[r²SCAN molecular dynamics] bare (111) face of Pt, one impact of a neutral 14.3 eV Xe atom, incident at 45° from the normal, on a line that passes 0.70 Å from Pt at the top and 1.57 Å from Pt at the top, slab at 0 K, depths below the host's highest atom, negative above it (remark: one trajectory, not a mean): distance of the incident particle from the nearest target atom 90.5 fs into the simulation = 1.97 Å, distance of the incident particle from the nearest target atom 94.6 fs into the simulation = 1.96 Å, distance of the incident particle from the nearest target atom 141.6 fs into the simulation = 2.91 Å, distance of the incident particle from the nearest target atom 187.1 fs into the simulation = 3.37 Å, distance of the incident particle from the nearest target atom 209.8 fs into the simulation = 3.74 Å, distance of the incident particle from the nearest target atom 255.5 fs into the simulation = 4.70 Å
[r²SCAN molecular dynamics] graphite (0001), one impact of a neutral 42 eV Ar atom, incident along the normal, on a line that passes 0.08 Å from C at the top and 1.36 Å from C at the top, slab at 0 K, depths below the host's highest atom, negative above it (remark: one trajectory, not a mean): distance of the incident particle from the nearest target atom 50 fs into the simulation = 2.40 Å, distance of the incident particle from the nearest target atom 83 fs into the simulation = 2.31 Å, distance of the incident particle from the nearest target atom 96.4 fs into the simulation = 2.71 Å, distance of the incident particle from the nearest target atom 107.9 fs into the simulation = 3.26 Å, distance of the incident particle from the nearest target atom 118.8 fs into the simulation = 3.60 Å, distance of the incident particle from the nearest target atom 130.6 fs into the simulation = 3.86 Å